DFT results

Crystal & Space group & Functional & Heat of formation [eV/atom] \\
\hline
Hf₂TaSn & P4/mmm, #123 & r²SCAN & -0.2 \\
Co₂Ti₃V(PO₄)₆ & P1, #1 & r2SCAN+U & -2.6 \\
YAgAl & P-62m, #189 & r²SCAN & -0.4 \\
Rb₃Sr₂UO₆ & C2/m, #12 & r2SCAN+U & -2.8 \\
C6H7NS & Pc & r2SCAN+rVV10 & -0.1 \\
PbHg2CdF8 & I-4m2 & r²SCAN & -2.1 \\
Li₃Cu₄CrO₈ & C2/m, #12 & r2SCAN+U & -1.5 \\
SrPd3Hf4O12 & Im-3 & r²SCAN & -2.7 \\
CrRuRhGa & F-43m, #216 & r²SCAN & -0.4 \\
Mn₆FeRu₅ & Immm, #71 & r²SCAN & -0.1 \\
C₁₃H₁₃F₂NO₅ & P-1, #2 & r2SCAN+rVV10 & -0.4 \\
Tl₃NbBr₂F₆ & P-3m1, #164 & r²SCAN & -2.4 \\
Sn6Te3SeS2 & C2/m & r2SCAN+rVV10 & -0.3 \\
TlHg2PdF8 & P-1 & r²SCAN & -1.6 \\
Mn₅FeO₁₂ & C2/m, #12 & r2SCAN+U+rVV10 & -1.7 \\
Tl₂PbMgBr₆ & P2₁/c, #14 & r2SCAN+rVV10 & -1.2 \\
Rb2Li3I5 & C2/m & r2SCAN+rVV10 & -1.5 \\
Aurivillius-phase CaBi₄Ti₄O₁₅ & Cmc2₁, #36 & r²SCAN & -2.5 \\
Pt₅CuSi & P4/mmm, #123 & r²SCAN & -0.4 \\
BaNiIrCu & R3m, #160 & r²SCAN & -0.1 \\
HfGe₂F₈ & C2/m, #12 & r2SCAN+rVV10 & -3.0 \\
RaReN₃ & C2/c, #15 & r²SCAN & -0.6 \\
K₃UO₄ & P2/c, #13 & r2SCAN+U & -2.6 \\
V3WFe2 & Cmmm & r²SCAN & 0.0 \\
CuAmCl6 & C2/m & r2SCAN+rVV10 & -1.5 \\
Pd₆AuZn & C2/m, #12 & r²SCAN & -0.2 \\
CeY2PuP4 & P2/m & r²SCAN & -1.8 \\
C₂₆H₄₆Si₂ & P-1, #2 & r2SCAN+rVV10 & -0.1 \\
Mg5In & Cmmm & r²SCAN & -0.1 \\
CaPdGaGe₂ & I4mm, #107 & r²SCAN & -0.5 \\
Na₃PSe₃S & R3c, #161 & r²SCAN & -0.9 \\
Ti₁₁Co₄Ga₉ & Cmmm, #65 & r²SCAN & -0.5 \\